Calculated properties

## cadmium(II) oxide (I4/m), (101)-oriented surface, t$_{film}$ = 10.4 Å
MACE-MPA-0 (machine-learned potential) results
surface formation energy: 0.43 J/m2
measured: CdO (Fm-3m): mean surface energy = 0.5 J/m² (rough surface enthalpy from heat of dissolution of powder, heat of solution calorimetry)

## NiLaGeN (P4/nmm), (100)-oriented surface, t$_{film}$ = 3.8 Å
r²SCAN+rVV10 results
vacuum work function: 2.97 eV

## CuCo (R3m)
DFT-r2SCAN results
lattice parameter along the a axis: 2.483 angstrom
unit cell dimension c: 50.15 angstrom

## MnCu2In (Fm-3m), (110) surface, 6.5 Å film
DFT-PBEsol results
spin polarization around the Fermi energy: -36.54 %
largest on-site spin moment: 3.813 μ_B

## Sn$_2$InNi$_3$ (P6/mmm), Pb$_\text{In}$ center, substitution level 1/6
DFT-r2SCAN results
lattice parameter along the a axis: 5.288 angstrom
unit cell dimension c: 4.233 angstrom
average distance from the dopant site to its 6 nearest neighbors: 2.664 angstrom
atomic volume change ΔΩ/Ω$_0$: 0.515 %

## HgAs$_2$ (P-3m1), (11-20)-oriented surface, t$_{film}$ = 9.2 Å
DFT-r2SCAN results
valence band maximum below the vacuum level: 4.78 eV

## NiCdF$_4$, thin (010)-oriented layer, thickness ≈ 10 Å, indexed as {110} in the underlying tetragonal cell, Br substituted for the outermost F
DFT-HSE06 results
largest on-site spin moment: 1.798 μ_B

## Cr$_2$Se$_2$ClI (Pmm2), isolated sheet, 1-layer-thick film
MS-B86bl results
largest on-site spin moment: 3.082 μ_B

## Al$_6$PtRh$_5$ (C2/m), Cd$_\text{Al}$ center (next to 6 Al, 2 Pt and 6 Rh), substitution level 1/18
r²SCAN+SOC results
ΔE$_{sub}$: 1.96 eV

## AlAg$_2$BSe$_4$ (I-4), (100)-oriented surface, t$_{film}$ = 5.8 Å
mBEEF results
calculated E$_{gap}$: 1.76 eV

## Ta5Mo4Co (P4/mmm), (110) surface, 6.8 Å film
DFT-PBEsol results
D(E) averaged from about 0.2 eV below to about 0.2 eV above E$_F$: 1.051 states/eV per atom
spin polarization around the Fermi energy: -2.27 %
largest on-site spin moment: 0.938 μ_B

## V$_2$NiSe$_4$, thin (010)-oriented layer, ~8 Å thick, outermost Se replaced by Te
DFT-r2SCAN results
remark: doubtful
electron affinity (EA): 4.99 eV

## Sn$_2$Ni$_2$ScLa (C2/m), Vac$_\text{Sc}^{×}$ center, 24-atom supercell, elemental reference states
SevenNet-l3i5 (machine-learned potential) results
defect formation enthalpy ΔH$_f$: 2.52 eV

## ZrSi$_2$O$_6$ (C2/c), (001)-oriented surface, t$_{film}$ = 10.2 Å
DFT-HSE06 results
calculated lowest direct bandgap: 5.428 eV

## ScCaSe$_2$ (P4/nmm), (100)-oriented surface, t$_{film}$ = 7.9 Å
DFT-r2SCAN results
surface formation energy: 0.85 J/m2

## ZnHgCd$_3$S$_5$ (R3m), (11-20)-oriented surface, t$_{film}$ = 6.1 Å
DFT-PBEsol results
electron affinity (EA): 4.23 eV

## Cd5Hg3Te8 (P-4)
PET-OMat-S (machine-learned potential) results
E$_f$: -0.34 eV per atom

## Ga$_2$InBAs$_4$ (Cm)
HSE03 results
calculated E$_{gap}$: 0.45 eV

## CaSr$_3$Ge$_2$O$_8$ (Amm2)
DFT-PBEsol results
remark: doubtful: it relaxed to a cell whose proportions differ from the given one's by over 8%
E$_f$: -2.57 eV per atom

## TiHfTe$_4$ (P-3m1)
r²SCAN+D3(BJ) results
lattice parameter along the a axis: 3.876 angstrom
unit cell dimension c: 26.40 angstrom

## Au8Al (I4/mmm), (101) surface, 3.6 Å film
DFT-PBEsol results
vacuum work function: 5.23 eV

## MoW$_2$Nb (Immm)
DFT-PBEsol results
E$_f$: -0.08 eV per atom

## InPd$_2$Zr, thin (110)-oriented layer, ~9 Å thick, outermost In replaced by Cd
DFT-HSE06 results
calculated E$_{gap}$: 0.00 eV

## Mg$_2$BaAs$_2$O$_8$ (R-3), Sn$_\text{As}$ center, substitution level 1/8
DFT-HSE06 results
calculated largest spacing between adjacent energy levels near the Fermi level: 3.603 eV
calculated energy separation between the highest filled and lowest empty states: 1.774 eV
total spin moment per cell: 1 μ_B
largest on-site spin moment: 0.701 μ_B